Simulation summary

Q: What does r2SCAN meta-GGA give for an O atom (bonded to 1 In, 1 Ga and 2 Zn; 3.07 Å from the defect) at an O vacancy holding one H (charge -1; as H on metal; the missing O was bonded to 2 In, 1 Ga and 1 Zn; nearest metals Zn at 1.9 Å, Ga at 2.0 Å, In at 2.6 Å, In at 2.8 Å and Ga at 3.2 Å) in underdense amorphous InGaZnO$_{4}$ of density 5.53 g/cm³ (remark: such values missed their lab check; a learned potential made the glass; metals trap two of the electrons, and in HSE06 such forms are almost never as stable as charge +1)?
A: The NQCC C_Q for ¹⁷O is -1.42 MHz and the EFG asymmetry parameter η is 0.83.

Q: What does scalar-relativistic r²SCAN give for a single gas-phase pair of neutral Al and Rh atoms (screened-to-unscreened ratio of the internuclear potential, for the lowest state found) (remark: not checked against measurements)?
A: The screening function at an interatomic distance of 1.1 Å is 0.00753, the screening function at an interatomic distance of 1.2 Å is 0.00492, the screening function at an interatomic distance of 1.3 Å is 0.00312, the screening function at an interatomic distance of 1.4 Å is 0.00187, the screening function at an interatomic distance of 1.5 Å is 0.000998 and the screening function at an interatomic distance of 1.6 Å is 0.000382.

Q: What does r²SCAN+rVV10 give for a 3-layer MoS$_{2}$ slab in the AbA-CaC-AcA stacking configuration (site order: bottom to top, uppercase = anion)?
A: The separation of the closest atomic planes of layers 1 and 2 (numbered bottom to top) is 3.101 Å and the separation of the closest atomic planes of layers 2 and 3 (numbered bottom to top) is 3.120 Å.

Q: What does ωB97M-V//ωB97X-D3(BJ) give for the gas-phase dissociation Mo(PhEt)(CO)3⁺ → Mo(PhEt)(CO)2 + CO⁺ (PhEt: ethylbenzene) (remark: not checked against measurements)?
A: The ΔE of dissociation at 0 K is 9.47 eV.

Q: What does harmonic transition-state theory on RPBE//rev-vdW-DF2 give for COOH(ads) → CO$_{2}$(ads) + H(ads) on Mo(110) at an O precoverage of 10.7 nm⁻² (cell cross-section 1.12 nm^2) (remark: the layer has a lower arrangement that the search missed; the barrier may be far too high, as the path may not begin at the reactant's lowest pose; the layer rearranges into a higher form than its reference, and a lower one may exist)?
A: The log10 k$_{f}$(200 °C) in s⁻¹ is -5.8, the log10 k$_{f}$(300 °C) in s⁻¹ is -2.5 and the log10 k$_{f}$(400 °C) in s⁻¹ is -0.2.

Q: What does r²SCAN on HSE06 geometries give for the nitrogen–carbon complex (N$_{O}$–C$_{O}$) in monoclinic HfO$_{2}$ (charge 0, spin 1/2, on the O site with 4 Hf at a mean 2.20 Å and the O site with 3 Hf at a mean 2.08 Å, about C1 symmetry, nucleus: C with 1 N at 1.46 Å and 3 Hf at 2.14 to 2.31 Å, part of the defect and with the most spin) (remark: this charge is never the stable one; in a test radical the isotropic part was over 25% off the all-electron value)?
A: The ¹³C Fermi contact term a is 110 MHz and the b(¹³C) (where A∥ = a + 2b) is 53.5 MHz.

Task: estimate the r²SCAN+rVV10 result for a free-standing (10-10) film of 6 cation layers cut from wurtzite (P63mc) GaN (2×1 cell, with 1 NH3 taken up on each face per 33 Å² cell) (remark: not checked against measurements; sensitive to the arrangement of H; the k-mesh can miss a band edge).
Answer: mean IE of the two faces 5.39 eV, E$_{ea}$ averaged over the two sides 3.08 eV and calculated band gap (counting any surface states) 2.31 eV

Q: What does DFT (PBEsol) give for rock salt GaN with Ca on 16.7% of the cation sites and Zr on 16.7% of the cation sites (stress-free, one quasi-random Ga32Ca8Zr8N48 cell) (remark: not checked against measurements)?
A: The a-axis lattice parameter is 4.505 Å.

Task: estimate the PBEsol + defect scattering theory result for a vacant aluminum site in cubic AlIr in #221 (remark: not checked against measurements; may not be converged with the cell's size; spin-orbit coupling would change it).
Answer: Δρ$_{0}$/c in the dilute limit 6.44 μΩ cm per at.%

Q: What does HSE06 hybrid DFT give for a single F-for-O substitution in an amorphous oxide with cation composition In:Ga:Zn = 1:1:2 (O site originally coordinated by two Ga (1.84, 1.88 Å) and one Zn (1.97 Å), Fermi level at the CBM, referenced to ½F$_{2}$ and ½O$_{2}$) (remark: a learned potential made the glass; not checked against measurements; one site in one model; includes a lasting rearrangement of the glass)?
A: The formation energy in charge state +1 is -0.65 eV.

Q: What does PBE0-D3(BJ)//ωB97X-D3(BJ) give for BCl$_{2}$(AsH$_{3}$) → BCl(AsH$_{3}$) + Cl (gas phase) (remark: not checked against measurements; a ligand is only loosely held, with no true bond)?
A: The bond cleavage energy at 0 K is 4.24 eV.

Q: What does DFT (PBEsol) give for the band of the scissor of NH2 bonded to Si (6 modes per cell) at the reacting site before the step N-MoF5* + N2H4 → N-MoF4(NHNH2)* + HF (earlier: MoF6 binds at N-H and loses F as HF; one surface proton had also moved) on β-Si$_{3}$N$_{4}$(0001) surface terminated with 6.0 NH$_{2}$ and 6.0 NH per nm² (supercell cross-section 1.5 nm²) (remark: not checked against measurements)?
A: The IR intensity per cell with the field normal to the surface is 140 km/mol.

Task: estimate the r²SCAN+rVV10 result for the reaction SiMe3Cl → SiMe3* + Cl* (SiMe3Cl = chlorotrimethylsilane) on a-Al$_{2}$O$_{3}$ with a surface OH coverage of 7.2 per nm² (simulation cell cross-section 1.11 nm²) (remark: one patch of a glass that a learned potential made; the slab has a lower form).
Answer: final-state (FS) bond length of the new Si–O bond 1.77 Å and final-state (FS) bond length of the new Cl–Al bond 2.33 Å

Task: estimate the HSE06 hybrid DFT result for the vacancy–oxygen complex (Va$_{Si}$–O$_{C}$) in 4H-SiC (ground-state configuration in each charge state) (remark: not checked against measurements).
Answer: charge-state +1 relaxation volume, Fermi level pinned to the valence band edge 0.7 Å3, Ω$_{rel}$ for q = +1 with E$_{F}$ at the conduction-band minimum 1.0 Å3, slope of defect formation energy vs. (001) biaxial tensile strain, charge state +1, Fermi level at VBM -78 meV/%, minimum ∂E$_{form}$/∂ε over orientations, uniaxial tension along [100] with lateral relaxation, charge state +1, Fermi level at E$_{v}$ -61 meV/% and maximum strain derivative of the defect formation energy over orientations, uniaxial tension along [100], charge state +1, Fermi level at the VBM 29 meV/%

Task: estimate the r²SCAN+rVV10 result for Sn_Se point defect in suspended monolayer 2H-WSe$_{2}$ (remark: a lower bound, as the guest's own compounds aren't counted; not checked against measurements).
Answer: E$_{form}$ (neutral, W-rich, α-Sn reservoir) 2.34 eV and E$_{form}$ (neutral, Se-rich, α-Sn reservoir) 3.15 eV

Task: estimate the ωB97X-D3(BJ) result for gaseous GeClBr2⁻ (singlet, anion of: dibromochlorogermyl radical).
Answer: stockholder (Hirshfeld) charge on Ge 0.06 e, stockholder (Hirshfeld) charge on Cl -0.34 e and Hirshfeld partial charge on each bromine atom -0.36 e

Q: What does HISS give for a Si dangling bond (backed by two C and one N) with added H near the interface of nitrided SiO2 on 4H-SiC(11-20) (depth 0.7 Å in 4H-SiC, interface 2) (remark: one site in one model; shallow levels aren't counted; a lower structure may be missing)?
A: The stable charge state across the 4H-SiC band gap is 0.00 e.

Q: What does rev-vdW-DF2 give for the reaction Al(N(CH3)2)2(CH3)* → Al(N(CH3)2)(CH3)* + N(CH3)2* on Al-terminated Al3Ti(110) (remark: this method missed its lab check)?
A: The transition-state energy relative to the adsorbed reactant is 0.78 eV and the E$_{TS}$ relative to the gas-phase reactant is -1.83 eV.

Q: What does r²SCAN+rVV10 give for wurtzite AlN with Sc on 33.3% of the cation sites ((0001) film at 0% biaxial strain, one quasi-random Al32Sc16N48 cell, uniform polarization reversal through the layered hexagonal structure) (remark: not checked against measurements)?
A: The barrier height for polarization switching is 228.8 meV per formula unit and the reaction energy of polarization switching, E$_{final}$ − E$_{initial}$, without dopant rearrangement is 1.3 meV per formula unit.

Task: estimate the r²SCAN+rVV10 result for wurtzite GaN with Lu on 4.17% of the cation sites (stress-free, one quasi-random Ga46Lu2N48 cell).
Answer: mean atomic charge of Ga from Bader analysis 1.66 e, mean atomic charge of Lu from Bader analysis 1.96 e and mean atomic charge of N from Bader analysis -1.67 e

Task: estimate the PBE0-D3(BJ)//ωB97X-D3(BJ) result for the gas-phase dissociative ionization e⁻ + MnI3 → MnI2⁺ + I + 2 e⁻ (remark: not checked against measurements; includes a large, rough spin-orbit shift).
Answer: thermodynamic threshold energy at 0 K 10.27 eV

Q: What does ωB97M-V/SMD//B3LYP-D4 give for the reaction Si(SiH$_{3}$)$_{2}$(OH)-SiH$_{3}$ + HF$_{2}$⁻ (Si-Si cleavage, aqueous, Si cluster model) (associative attack at 1 molar etchant, with 2 more water molecules included explicitly) (remark: this method missed its lab check)?
A: The G$_{rel}$ of the reactant complex (RC) at 25 °C, with the infinitely separated reactants set to zero is 18.3 kJ mol⁻¹, the free energy of activation from the separated reactants to the first transition state at 25 °C (Si–F bond formation with 2 hydrogen transfers) is 54.6 kJ mol⁻¹, the ΔG for forming the first intermediate, an adduct, from the separate reactants at 25 °C is 31.4 kJ mol⁻¹, the ΔG‡ of TS2 (Si–Si scission, 25 °C) measured from the separated reactants is 73.3 kJ mol⁻¹, the G(INT2) − G(separated reactants) at 25 °C (bond broken, new group on the center) is 65.2 kJ mol⁻¹ and the free energy of the product complex with respect to the isolated reactants at 25 °C is -98.8 kJ mol⁻¹.

Q: What does B2GP-PLYP-D3(BJ)//ωB97X-D3(BJ) give for TaOF$_{3}$ → TaF$_{3}$ + O (gas phase) (remark: not checked against measurements)?
A: The bond cleavage energy at 0 K is 8.08 eV.

Q: What does HSE06-D3(BJ)//r²SCAN+rVV10 give for (cyclopentadienyl)tris(dimethylamido)hafnium adsorbed on a full inhibitor layer of HCOOH (bound by HCOOH + OH* → CHO2* + H2O; 4.1 per nm²), less one molecule per cell, on a-SiO$_{2}$ with a surface OH coverage of 4.1 per nm² (simulation cell cross-section 1.45 nm²) (remark: not checked against measurements; one patch of a glass that a learned potential made; the slab has a lower form)?
A: The molecular E$_{ads}$, negative for exothermic adsorption is -1.04 eV.